First-principles data

[r2SCAN] Bi2NaSn in P4/mmm, #123: DOS within ~0.4 eV of E_F = 0.459 states/eV per atom
[PBE+D3(BJ)] In2Li in P-3m1, #164: computed energy band gap = 0.00 eV
[PBE] (11-20)-oriented As5Ga4In surface in R3m, #160, film thickness 6.2 Å: computed lowest direct bandgap = 0.709 eV [measured: Ga0.8In0.2As (alloy, F-43m): band gap = 1.13 eV (film, 300 K, direct; epitaxial single crystal on (100) GaAs, n = 1e17-1e18 cm-3, electroreflectance)]
[HSE03] (110)-oriented cubic AlN surface in F-43m, #216, film thickness 6.2 Å: CBM depth below vacuum = 3.04 eV [measured: AlN (wurtzite, P63mc): electron affinity = 1.9 eV (298 K)]
[PBE] BaCr2As2 in I4/mmm, (101) surface, 7.8 Å film (remark: not the ground state): workfunction = 3.95 eV
[PW91] wurtzite SnC in P63mc, (10-10) surface, 15.4 Å film, hydrogen-capped: CBM depth below vacuum = 2.67 eV
[PBE] InAlN2 in P3m1, (11-20) surface, 8.3 Å film: ionization energy = 5.25 eV
[vdW-DF] CdO2Zn in P-4m2, #115: volume = 15.1 Å³ per atom
[PBEsol] half-Heusler BiCuMg, Ge on the Bi site (GeBi), sublattice concentration 1/8: a-axis lattice constant = 6.274 angstrom, mean distance between the dopant and its 4 nearest neighbours = 2.571 angstrom, change in average atomic volume = -2.859 %
[PBE] Ti3Ni4 in R-3, Pt substituting for Ni (8-fold site), 6.25% Pt: DOS within ~0.4 eV of E_F = 0.923 states/eV per atom
[LDA] CuO3Si in Pmma, #51 (remark: not the ground state): net magnetization = 0.20 μ_B/atom
[PBE] antiperovskite Ca3NP in Pnma, #62: formation energy from the elements = -1.05 eV per atom
[WC] Ba2O6TiZr in P4mm, #99, neutral vacancy on the O sublattice (VO) (next to 1 Ti), 30-atom host supercell, chemical potentials taken from the elemental phases (remark: doubtful: it includes the strain energy of another functional's geometry): defect formation energy = 5.81 eV
[LDA] (100)-oriented Pd2Si2Th surface in I4/mmm, #139, film thickness 10.4 Å: DOS within ~0.2 eV of E_F = 0.690 states/eV per atom
[PBEsol+U] BaSrZnTeO6 in F-43m: volume = 12.7 Å³ per atom
[RPBE] AlCo, slab cut parallel to the (001) plane, thickness ≈ 12 Å, indices referred to the ordered cell: workfunction = 4.13 eV